First-principles data

Compound & Symmetry & Functional & Remark & Result \\
\hline
Tl$_2$MgSnS$_4$ & No. 121 & hybrid DFT (HSE06) & - & theoretical band gap 1.36 eV \\
(ClO$_2$F)$_4$(Cl$_2$) & No. 2 & diffusion Monte Carlo on cohesion (with LDA's fixed nodes) & - & cohesive energy by diffusion Monte Carlo 1.86 eV per atom \\
LiVN$_2$ & No. 166 & hybrid DFT (HSE06) & - & theoretical band gap 0.27 eV \\
SrLaMn2O6 & Fm-3m & DFT (r2SCAN) & - & magnetic moment 0.70 μB per atom \\
KNpIrH$_6$ & No. 129 & DFT (r2SCAN) & - & formation energy -0.49 eV per atom \\
Cs14Cu11O13 & C2 & DFT (r2SCAN) & the magnetic order is undecided & largest atomic moment 0.51 μB; magnetisation 0.01 T; lead of parallel spins over the best other order 0.0 meV per magnetic atom \\
Sr$_2$Cu$_2$CoO$_2$S$_2$ & No. 139 & DFT (r2SCAN) & - & density 5.38 g/cm³; energy above competing phases 66 meV/atom; cohesive energy 4.64 eV/atom \\
LiAlO2 & I41/amd & DFT (r2SCAN) & - & shear modulus 142.5 GPa; Young's modulus 335 GPa \\
LiTcO$_4$ & No. 15 & DFT (r2SCAN) & - & formation energy -1.74 eV per atom \\
LiFe$_2$F$_6$ & No. 12 & r²SCAN+U & the magnetic order is undecided & magnetic moment 0.11 μB per atom \\
HgF$_2$ & No. 187 & DFT (r2SCAN) & - & magnetic moment 0.00 μB per atom \\
Tl$_2$Pt$_3$S$_4$ & No. 12 & r²SCAN+rVV10 & - & formation energy -0.42 eV per atom \\
ScTiB$_4$ & No. 191 & the RPA on formation and cohesion (on PBEsol's orbitals) & from hcp Ti & formation energy by the RPA -0.96 eV per atom \\
HfZr$_2$O$_6$ & No. 71 & r²SCANh & - & volume 10.8 Å³ per atom \\
CeMg2Si2 & P4/mmm & DFT (r2SCAN) & - & density 3.88 g/cm³; energy above competing phases -12 meV/atom; cohesive energy 3.83 eV/atom; states at Fermi level 0.62 per eV per atom \\
Gd$_2$Cu$_{10}$P$_7$ & No. 164 & DFT (r2SCAN) & - & density 6.61 g/cm³; energy above competing phases 10 meV/atom; cohesive energy 4.20 eV/atom; states at Fermi level 0.39 per eV per atom \\